Calculated properties

Crystal	System	Theory	Remark	Result
α-quartz SiO2(0001) with 9.7 F per nm²	surface F atom (bonded to Si; 0.9 Å below the surface's top heavy atom; one of 7 alike)	PBEsol ΔSCF on r²SCAN+rVV10 geometries	its lab check passed, but had no case like this	core-level F 1s binding energy (from the vacuum level, calibrated to one measured line) 693.36 eV
clean α-Al2O3(0001) surface	F atom (in F5Mo; bonded to Mo, and to Al of the surface; one of 3 alike) of the adsorbed product of the step MoF6 → MoF5* + F*, coverage 0.73 per nm²	PBEsol ΔSCF on r²SCAN+rVV10 geometries	its lab check passed, but had no case like this; the product may have lower forms; less sure, as electrons probably drifted into a level that the hole pulls down	core-level F 1s binding energy (from the vacuum level of the adsorbate-free surface, calibrated to one measured line) 690.86 eV
amorphous HfO2 with 6.7 OH groups/nm²	F atom (bonded to Hf, and to Hf of the surface; one of 3 alike) of intact adsorbed HfF4, coverage 0.84 per nm²	HSE06 ΔSCF on r²SCAN+rVV10 geometries	its lab check passed, but had no case like this; one small patch, and a learned potential made the glass	core-level F 1s binding energy (from the vacuum level of the adsorbate-free surface, calibrated to one measured line) 689.30 eV
fluorine-passivated Si(100)-2×1 surface with a single F on every dimer atom	surface F atom (bonded to Si; level with the surface's top heavy atom; one of 8 alike)	HSE06 ΔSCF on r²SCAN+rVV10 geometries	-	core-level F 1s binding energy (from the vacuum level, calibrated to one measured line) 691.63 eV